| formula | system | method | remark | result |
|---|---|---|---|---|
| H–Si(100)(2×1) with one Si–H bond per dimer atom | C atom (in C12H30HfN3; bonded to 3 H and C; one of 6 alike) of the adsorbed product of the step Si-H* + Hf(NEt2)4 → Si-Hf(NEt2)3* + HNEt2, coverage = 0.85/nm2 | r2SCAN+rVV10 | the product may have lower forms | bond length C-H 1.09 Å; bond length C-C 1.52 Å; height above the adsorbate-free surface's top heavy atom 4.4 Å |
| Ru(0001) with one hcp-bound O atom per four top-layer Ru atoms (2×2 periodicity) | C atom (in C2H6Al; bonded to 3 H and Al) of reacted AlMe3 (split into C2H6Al (on O and Ru) and CH3 (on Ru)), coverage = 0.99/nm2 | r2SCAN+rVV10 | other products may be lower | bond length C-H 1.09 Å; bond length C-Al 1.95 Å; height above the adsorbate-free surface's top heavy atom 2.7 Å |
| α-cristobalite SiO2(101) with 4.9 single silanols per nm² | C atom (in C11H24N3Zr; bonded to 3 H and N; one of 6 alike) of reacted ZrCp(NMe2)3 (turned into C11H24N3Zr (with H from the slab, on O)), coverage 0.61 per nm² | r2SCAN+rVV10 | other products may be lower | bond length C-H 1.09 Å; bond length C-N 1.48 Å; height above the adsorbate-free surface's top heavy atom 1.0 Å |
| hydroxylated monoclinic HfO2 (-111) facet with 2.3 terminal OH and 2.3 μ-OH groups per nm² | C atom (in C6H16HfN2; bonded to 3 H and C; C-C 1.53 Å) of the adsorbed product of the step O-H* + O-Hf(NEtMe)3* → (O)2Hf(NEtMe)2* + HNEtMe (earlier: Hf(NEtMe)4 binds at O-H and loses NEtMe as HNEtMe), coverage = 0.76/nm2 | r2SCAN+rVV10 | the product may have lower forms | bond length C-H 1.09 Å; height above the adsorbate-free surface's top heavy atom 2.8 Å |
| am-Al2O3 with a surface OH concentration of 7.2 per nm² | C atom (bonded to H and 2 C) of intact adsorbed acetylacetone (enol), coverage = 0.90/nm2 | r2SCAN+rVV10 | one small patch, and a learned potential made the glass; the surface is metastable, as it has a lower form | bond length C-H 1.08 Å; shortest bond length C-C 1.38 Å; longest bond length C-C 1.41 Å; height above the adsorbate-free surface's top heavy atom 0.8 Å |